First-principles data

formula  space group  system  functional  remark  ΔEB(Ta 4f) relative to Ta_Hf (q = +1) [eV]  initial-state contribution to the Ta 4f core-level shift relative to substitutional Ta on the Hf site in charge state +1 [eV]  Ta 4f XPS shift due to final-state effects (referenced to tantalum substituting for hafnium in the +1 charge state) [eV]
ordered Hf0.5Zr0.5O2  No. 7  Al–Ta defect pair (Al_Hf–Ta_Hf), polar orthorhombic phase, Hf and Zr in alternate (001) planes, charge 0, atom: Ta with 7 O at 1.93 to 2.25 Å, part of the defect  r2SCAN ΔSCF  such values missed their lab check, which had only other elements; the frozen core may make Ta's shifts 10 to 20% too large  -0.35  -0.38  0.03